Calculated properties

When a neutral Sb vacancy (3-fold site) in a sheet of Sb2S3 (30-atom cell) is calculated with r²SCAN+rVV10, the calculated largest E_g near the Fermi energy is 0.940 eV and the calculated highest occupied to lowest unoccupied eigenvalue gap is 0.510 eV.
We ran hybrid DFT (HSE06) on the silver palladium indium antimonide Ag4Pd2InSb (space group Immm) (remark: doubtful: the cell and its end members may not have kept one structure) and found that its ΔH_mix relative to Ag6InSb (I4/mmm) and Pd6InSb (I4/mmm) is -35.04 meV/atom.
We ran hybrid DFT (HSE06) on the copper nickel vanadium oxide CuNiV2O7 (space group Cc) and found that its volume is 13 Å3/atom.
When Ag substituting for Cd in UCdO4 (space group R-3m) (1 in 4) is calculated with hybrid DFT (HSE06) (remark: doubtful: it includes the strain energy of another functional's geometry), the ΔE_sub is 2.9 eV.